SrTh2Te5 in P2_1/c, #14, temperature: 300
functional: r²SCAN+rVV10
maximum directional lattice thermal conductivity at 300 K from the Boltzmann transport equation with r2SCAN: 0.94 W/m·K
direction-averaged phonon thermal conductivity of the isotopically pure crystal at 300 K from the Boltzmann transport equation with r2SCAN: 0.80 W/m·K
four-phonon contribution to the total scattering rate of heat-carrying phonons at 300 K (BTE, r2SCAN): 8.0 %
phonon MFP at 50% of cumulative κ_L at 300 K from the Boltzmann transport equation with r2SCAN: 27.8 nm
phononic thermal conductivity κ_ph parallel to the crystallographic a axis at 300 K from the BTE at the r2SCAN level: 0.68 W/m·K
BTE-calculated b-direction phonon thermal conductivity κ_ph at 300 K in r2SCAN: 0.94 W/m·K

Mg2SnS4 in Pnma
functional: DFT-r2SCAN
maximum directional lattice thermal conductivity at 300 K from the Boltzmann transport equation with r2SCAN: 3.51 W/m·K

ordered Mg0.5Hg0.5Te in I-42d, #122, temperature: 300
functional: r²SCAN+rVV10
maximum directional lattice thermal conductivity at 300 K from the Boltzmann transport equation with r2SCAN: 0.72 W/m·K
direction-averaged phonon thermal conductivity of the isotopically pure crystal at 300 K from the Boltzmann transport equation with r2SCAN: 0.70 W/m·K
four-phonon contribution to the total scattering rate of heat-carrying phonons at 300 K (BTE, r2SCAN): 34.6 %
phonon MFP at 50% of cumulative κ_L at 300 K from the Boltzmann transport equation with r2SCAN: 26.2 nm
phononic thermal conductivity κ_ph parallel to the crystallographic a axis at 300 K from the BTE at the r2SCAN level: 0.69 W/m·K
BTE-calculated b-direction phonon thermal conductivity κ_ph at 300 K in r2SCAN: 0.69 W/m·K

Cu2ZnSiTe4 in I-4, temperature: 300
functional: r²SCAN+rVV10
maximum directional lattice thermal conductivity at 300 K from the Boltzmann transport equation with r2SCAN: 8.82 W/m·K
direction-averaged phonon thermal conductivity of the isotopically pure crystal at 300 K from the Boltzmann transport equation with r2SCAN: 8.90 W/m·K
four-phonon contribution to the total scattering rate of heat-carrying phonons at 300 K (BTE, r2SCAN): 14.4 %
phonon MFP at 50% of cumulative κ_L at 300 K from the Boltzmann transport equation with r2SCAN: 144.5 nm
phononic thermal conductivity κ_ph parallel to the crystallographic a axis at 300 K from the BTE at the r2SCAN level: 8.82 W/m·K
BTE-calculated b-direction phonon thermal conductivity κ_ph at 300 K in r2SCAN: 8.82 W/m·K

Al2SiTe in I-42d, #122
functional: DFT-r2SCAN
maximum directional lattice thermal conductivity at 300 K from the Boltzmann transport equation with r2SCAN: 16.20 W/m·K

GeSe2 in I-42d, #122
functional: DFT-r2SCAN
maximum directional lattice thermal conductivity at 300 K from the Boltzmann transport equation with r2SCAN: 4.57 W/m·K

ilmenite-type CaSnO3, temperature: 300
functional: DFT-r2SCAN
maximum directional lattice thermal conductivity at 300 K from the Boltzmann transport equation with r2SCAN: 13.82 W/m·K
direction-averaged phonon thermal conductivity of the isotopically pure crystal at 300 K from the Boltzmann transport equation with r2SCAN: 12.57 W/m·K
four-phonon contribution to the total scattering rate of heat-carrying phonons at 300 K (BTE, r2SCAN): 3.2 %
phonon MFP at 50% of cumulative κ_L at 300 K from the Boltzmann transport equation with r2SCAN: 73.9 nm
phononic thermal conductivity κ_ph parallel to the crystallographic a axis at 300 K from the BTE at the r2SCAN level: 13.82 W/m·K
BTE-calculated b-direction phonon thermal conductivity κ_ph at 300 K in r2SCAN: 13.82 W/m·K
experiment: CaSnO3 (Pnma): thermal conductivity 0.03 W/(cm K) (ceramic, 337.4 K, sample density 5.08 g/cm3, water absorption 0.57%, longitudinal heat flow)

Cu2SiSe3 in Cc
functional: r²SCAN+rVV10
maximum directional lattice thermal conductivity at 300 K from the Boltzmann transport equation with r2SCAN: 4.11 W/m·K

HfSnO4 in P2/c, #13, temperature: 300
functional: DFT-r2SCAN
maximum directional lattice thermal conductivity at 300 K from the Boltzmann transport equation with r2SCAN: 18.23 W/m·K
direction-averaged phonon thermal conductivity of the isotopically pure crystal at 300 K from the Boltzmann transport equation with r2SCAN: 16.18 W/m·K
four-phonon contribution to the total scattering rate of heat-carrying phonons at 300 K (BTE, r2SCAN): 2.7 %
phonon MFP at 50% of cumulative κ_L at 300 K from the Boltzmann transport equation with r2SCAN: 77.6 nm
phononic thermal conductivity κ_ph parallel to the crystallographic a axis at 300 K from the BTE at the r2SCAN level: 17.36 W/m·K
BTE-calculated b-direction phonon thermal conductivity κ_ph at 300 K in r2SCAN: 12.68 W/m·K

MgAl2SiN4 in I-42m, #121
functional: DFT-r2SCAN
maximum directional lattice thermal conductivity at 300 K from the Boltzmann transport equation with r2SCAN: 125.55 W/m·K
r2SCAN isotope effect P = (κ_pure − κ_nat)/κ_nat on the lattice thermal conductivity at 300 K: 6.6 %

ZnBeTe2 in I-42d, #122, temperature: 300
functional: DFT-r2SCAN
maximum directional lattice thermal conductivity at 300 K from the Boltzmann transport equation with r2SCAN: 16.26 W/m·K
direction-averaged phonon thermal conductivity of the isotopically pure crystal at 300 K from the Boltzmann transport equation with r2SCAN: 16.85 W/m·K
r2SCAN four-phonon scattering fraction for heat-carrying modes at 300 K: 9.4 %
phonon MFP at 50% of cumulative κ_L at 300 K from the Boltzmann transport equation with r2SCAN: 181.7 nm
phononic thermal conductivity κ_ph parallel to the crystallographic a axis at 300 K from the BTE at the r2SCAN level: 16.26 W/m·K
BTE-calculated b-direction phonon thermal conductivity κ_ph at 300 K in r2SCAN: 16.26 W/m·K

MgSnAsP in I2_12_12_1, #24
functional: r²SCAN+rVV10
maximum directional lattice thermal conductivity at 300 K from the Boltzmann transport equation with r2SCAN: 13.13 W/m·K

YTa3O9 in P21/m
functional: DFT-r2SCAN
maximum directional lattice thermal conductivity at 300 K from the Boltzmann transport equation with r2SCAN: 8.23 W/m·K

ZnIn2SnO6 in Ibca, #73, temperature: 300
functional: DFT-r2SCAN
maximum directional lattice thermal conductivity at 300 K from the Boltzmann transport equation with r2SCAN: 5.45 W/m·K
direction-averaged phonon thermal conductivity of the isotopically pure crystal at 300 K from the Boltzmann transport equation with r2SCAN: 5.40 W/m·K
four-phonon contribution to the total scattering rate of heat-carrying phonons at 300 K (BTE, r2SCAN): 8.0 %
phonon MFP at 50% of cumulative κ_L at 300 K from the Boltzmann transport equation with r2SCAN: 64.3 nm
phononic thermal conductivity κ_ph parallel to the crystallographic a axis at 300 K from the BTE at the r2SCAN level: 5.34 W/m·K
BTE-calculated b-direction phonon thermal conductivity κ_ph at 300 K in r2SCAN: 5.35 W/m·K

Ba3Sc2WO9 in P-3m1, #164
functional: DFT-r2SCAN
maximum directional lattice thermal conductivity at 300 K from the Boltzmann transport equation with r2SCAN: 5.29 W/m·K

Cd5SeS4 in R3m
functional: DFT-r2SCAN
maximum directional lattice thermal conductivity at 300 K from the Boltzmann transport equation with r2SCAN: 8.48 W/m·K

In2Se2S in I4_1md, #109
functional: DFT-r2SCAN
maximum directional lattice thermal conductivity at 300 K from the Boltzmann transport equation with r2SCAN: 1.32 W/m·K

LaVN3 in C2/m, #12, temperature: 300, grain: 20
functional: DFT-r2SCAN
maximum directional lattice thermal conductivity at 300 K from the Boltzmann transport equation with r2SCAN: 2.41 W/m·K
direction-averaged phonon thermal conductivity of the isotopically pure crystal at 300 K from the Boltzmann transport equation with r2SCAN: 2.06 W/m·K
four-phonon contribution to the total scattering rate of heat-carrying phonons at 300 K (BTE, r2SCAN): 6.8 %
phonon MFP at 50% of cumulative κ_L at 300 K from the Boltzmann transport equation with r2SCAN: 9.2 nm
phononic thermal conductivity κ_ph parallel to the crystallographic a axis at 300 K from the BTE at the r2SCAN level: 1.87 W/m·K
BTE-calculated b-direction phonon thermal conductivity κ_ph at 300 K in r2SCAN: 2.41 W/m·K

BiScS3 in Pnma, temperature: 300
functional: r²SCAN+rVV10
maximum directional lattice thermal conductivity at 300 K from the Boltzmann transport equation with r2SCAN: 5.55 W/m·K
direction-averaged phonon thermal conductivity of the isotopically pure crystal at 300 K from the Boltzmann transport equation with r2SCAN: 2.88 W/m·K
four-phonon contribution to the total scattering rate of heat-carrying phonons at 300 K (BTE, r2SCAN): 9.7 %
phonon MFP at 50% of cumulative κ_L at 300 K from the Boltzmann transport equation with r2SCAN: 20.6 nm
phononic thermal conductivity κ_ph parallel to the crystallographic a axis at 300 K from the BTE at the r2SCAN level: 1.72 W/m·K
BTE-calculated b-direction phonon thermal conductivity κ_ph at 300 K in r2SCAN: 5.55 W/m·K

Ba2La2MgTi3O12 in P1, #1
functional: DFT-r2SCAN
maximum directional lattice thermal conductivity at 300 K from the Boltzmann transport equation with r2SCAN: 1.86 W/m·K

ScAsTe in Pnma
functional: DFT-r2SCAN
maximum directional lattice thermal conductivity at 300 K from the Boltzmann transport equation with r2SCAN: 5.76 W/m·K

ScGaO3 in P63cm
functional: DFT-r2SCAN
maximum directional lattice thermal conductivity at 300 K from the Boltzmann transport equation with r2SCAN: 13.40 W/m·K
r2SCAN isotope effect P = (κ_pure − κ_nat)/κ_nat on the lattice thermal conductivity at 300 K: 1.89 %

ordered MgTe0.75S0.25 in P-4m2, #115
functional: r²SCAN+rVV10
maximum directional lattice thermal conductivity at 300 K from the Boltzmann transport equation with r2SCAN: 8.75 W/m·K

ZrSnO4 in P2/c, #13, temperature: 300
functional: DFT-r2SCAN
maximum directional lattice thermal conductivity at 300 K from the Boltzmann transport equation with r2SCAN: 14.04 W/m·K
direction-averaged phonon thermal conductivity of the isotopically pure crystal at 300 K from the Boltzmann transport equation with r2SCAN: 12.67 W/m·K
four-phonon contribution to the total scattering rate of heat-carrying phonons at 300 K (BTE, r2SCAN): 2.8 %
phonon MFP at 50% of cumulative κ_L at 300 K from the Boltzmann transport equation with r2SCAN: 48.2 nm
phononic thermal conductivity κ_ph parallel to the crystallographic a axis at 300 K from the BTE at the r2SCAN level: 13.83 W/m·K
BTE-calculated b-direction phonon thermal conductivity κ_ph at 300 K in r2SCAN: 10.37 W/m·K